Computed values

* TiMo3S4Se4 (space group #25), +1% biaxial strain parallel to (010): rev-vdW-DF2 (remark: doubtful: the average over energy may be far from the value at the Fermi level itself, and can even change the other way) density of states within about 0.4 eV of the Fermi energy 0.352 states/eV per atom
* NbWMo2Se8 (space group #156), at 6 gigapascals: GFN1-xTB (tight binding) density of states within about 0.4 eV of the Fermi energy 0.291 states/eV per atom
* Mo3ReS8 (space group #25), -1% biaxial strain parallel to (010): GFN1-xTB (tight binding) (remark: doubtful: it relaxed to a cell whose proportions differ from the given one's by over 8%) density of states within about 0.4 eV of the Fermi energy 0.228 states/eV per atom, strain energy per atom 2.050 meV/atom, average in-plane stress (tensile positive) -1.823 GPa
* In6GaN2As5 (space group R3m): r2SCAN meta-GGA density of states within about 0.4 eV of the Fermi energy 0.092 states/eV per atom
* BaHfNi4Al6 (space group #191), -2.4% biaxial strain parallel to (0001): DFT (PBEsol) density of states within about 0.4 eV of the Fermi energy 0.542 states/eV per atom, strain energy per atom 12.45 meV/atom, average in-plane stress (tensile positive) -5.484 GPa
* In4Al2P3N3 (space group Cm): DFT (PBEsol) density of states within about 0.4 eV of the Fermi energy 0.070 states/eV per atom, polycrystalline shear modulus in the Voigt-Reuss-Hill approximation 42.56 GPa, Hill Young's modulus E_H 112.0 GPa
* TaSi2C3 (space group #156): DFT (PBE) density of states within about 0.4 eV of the Fermi energy 0.209 states/eV per atom
* W2TiVO8 (space group #71), +2.4% biaxial strain parallel to (001), zero out-of-plane strain: r2SCAN meta-GGA (remark: not the ground state) density of states within about 0.4 eV of the Fermi energy 0.269 states/eV per atom, spin polarization P close to the Fermi level 56.01 %, maximum site-projected spin moment 1.593 Bohr magnetons
* HfZr5N6 (space group #187), +2% biaxial strain parallel to (10-10): WC density of states within about 0.4 eV of the Fermi energy 0.304 states/eV per atom
* W3Mo5N8 (space group #156), at 4 gigapascals: DFT (PBE) density of states within about 0.4 eV of the Fermi energy 0.381 states/eV per atom
* Ba2TaSnO6 (space group #123), +1.5% biaxial strain parallel to (001): DFT (PBE) density of states within about 0.4 eV of the Fermi energy 0.165 states/eV per atom
* Ti2RuSeS2 (space group #5): DFT (PBE) density of states within about 0.4 eV of the Fermi energy 0.723 states/eV per atom